Calculated properties

lithium iodide in Fm-3m by r²SCAN+D4 => wavenumber of the lowest optical phonon at the Γ point 134 cm⁻¹, frequency of the highest optical mode at the Γ point (LO–TO splitting included) 281 cm⁻¹, smallest principal static dielectric constant 16.96
K2NaSbSeS3 in Cm by r²SCAN+rVV10 => wavenumber of the lowest optical phonon at the Γ point 72 cm⁻¹, frequency of the highest optical mode at the Γ point (LO–TO splitting included) 388 cm⁻¹, mean polar phonon frequency 108 cm⁻¹
ordered Mg0.75Cd0.25Te in P-4m2 by r²SCAN+rVV10 => wavenumber of the lowest optical phonon at the Γ point 36 cm⁻¹, frequency of the highest optical mode at the Γ point (LO–TO splitting included) 288 cm⁻¹, mean polar phonon frequency 194 cm⁻¹
CaFe2O4-type BaGd2O4 by r2SCAN => wavenumber of the lowest optical phonon at the Γ point 49 cm⁻¹
ordered InAs0.75P0.25 in Pmm2 by r²SCAN+rVV10 => wavenumber of the lowest optical phonon at the Γ point 50 cm⁻¹, frequency of the highest optical mode at the Γ point (LO–TO splitting included) 322 cm⁻¹, Pekar factor 1/ε_∞ − 1/ε_0 0.0160
cobalt tin niobium oxide (CoSnNb2O8) in C2/m by r²SCAN+U => wavenumber of the lowest optical phonon at the Γ point 69 cm⁻¹
potassium gallium telluride (KGaTe2) in C2/c by r²SCAN+rVV10 => wavenumber of the lowest optical phonon at the Γ point -22 cm⁻¹, frequency of the highest optical mode at the Γ point (LO–TO splitting included) 233 cm⁻¹
LaGdCuTiO6 in P21/m by r²SCAN+U => wavenumber of the lowest optical phonon at the Γ point 78 cm⁻¹